At the optB88-vdW//rev-vdW-DF2 level, the reaction SiH3CH3* → CH3* + SiH3* on Ru/Si-terminated CsCl-type RuSi(110) precovered with 3.1 PF3 per nm² (0.97 nm² cell) (remark: not checked against measurements; it may split as it lands) shows a reaction energy with each species adsorbed separately of 0.53 eV. At the RPBE//rev-vdW-DF2 level, N₂H₄* on F-precovered Ru(0001), 11.8 F nm⁻² (surface cell area 1.02 nm²) (remark: the same calculation in rev-vdW-DF2 missed its lab check on clean surfaces) shows an energy of adsorption (negative = exothermic) of -1.80 eV and a change in adsorbate binding energy from the clean surface (positive = weakened, negative = strengthened) of -1.02 eV. According to HSE06 ΔSCF, a C atom (bonded to 1 C at 1.73 Å and 3 Si at 1.90 to 2.00 Å; bonded to the added C; 1.2 Å into the 4H-SiC from the interface) at C on Si's site (charge 0; 2.0 Å into the 4H-SiC from the interface) in a stack of SiO2 on 4H-SiC(1-100) (remark: atoms' shifts narrowly missed their lab check; one small model of the interface) has a XPS binding-energy shift of C 1s from the same atom's defect-free value of 0.60 eV. At the rev-vdW-DF2 level, the reaction Rh(C2H4)2(acac)* + O* → Rh(CH3C(O)CHC(CH2)O)(C2H4)2* + OH* on Rh(100) (acac: acetylacetonate) (remark: this method missed its lab check) shows a barrier height from the separately adsorbed reactants of 0.94 eV. According to ωB97M-V/SMD//B3LYP-D4, aqueous-phase scission of the titanium–oxygen bond in Ti(OH)₃-OTi(OH)₃ (a molecular model for TiO₂) by the HF₂⁻ ion (no additional explicit H2O molecules, 1 mol/L etchant, path in which the incoming group first binds to the metal) (remark: this method missed its lab check; includes the metal's uptake of water; the metal may hold too few waters; with so few waters the separated reactants lie too high, so the etchant seems too reactive; forms with a further bridge, which can be much lower, were left out) has a relative free energy of the product complex (PC) at 25 °C, with the sum of the isolated reactants set to zero of -34.8 kJ mol⁻¹. At the RPBE level, Mn substituted on the Si site in the B20 CoSi(001)/O-terminated low-quartz SiO₂(0001) coincidence interface (A = 1.54 nm² per solute, coincidence lattice of 8:7 surface meshes, azimuthal rotation 0°, SiO₂ strained by 2.9% and 1.8%) (remark: the same calculation in r2SCAN missed its lab check; an idealized interface, with no sites tried inside the SiO2; the partner has distorted; the host has moments that may be an artifact; the interface was relaxed in a higher electronic state; the fracture surfaces are metastable; the conductor would break within itself first; the bare oxygen-rich face may have a lower form) shows a Rice-Wang strengthening energy per solute atom (positive = strengthening, negative = embrittling), solute remaining on the CoSi surface of -0.07 eV. According to HSE06 ΔSCF on r2SCAN+rVV10 geometries, a Cl atom (bonded to Zr; 3.9 Å above the adsorbate-free surface's top heavy atom) of intact adsorbed ZrCl4 on pristine am-Al₂O₃ surface (at a coverage of 0.90/nm²) (remark: its lab check passed, but had no case like this; one small patch, and a learned potential made the glass; at best metastable, as a reacted form is lower) has a Cl 2p3/2 core ionization energy (relative to the vacuum level of the surface with no adsorbate, calibrated using one experimental peak) of 204.14 eV. According to r2SCAN, V_O + F near the interface of m-HfO₂(001) on amorphous SiO₂ (0.5 Å from interface 2, on the monoclinic HfO₂ side) (remark: one site in one model; includes a wider rearrangement of the stack; not checked against measurements) has a detachment energy of fluorine as a free atom, with the charge state staying at +1 of 6.61 eV, a detachment energy of fluorine as a free atom, with the charge state staying at -1 of 7.32 eV, a detachment energy of fluorine as a free atom, with the charge state staying at -2 of 7.77 eV, a binding energy (positive if bound) relative to a free F atom (Fermi level at the VBM of monoclinic HfO2) of 4.11 eV, a binding energy (positive if bound) relative to a free F atom (Fermi level at mid-gap of monoclinic HfO2) of 6.40 eV and a binding energy (positive if bound) relative to a free F atom (Fermi level at the CBM of monoclinic HfO2) of 7.39 eV.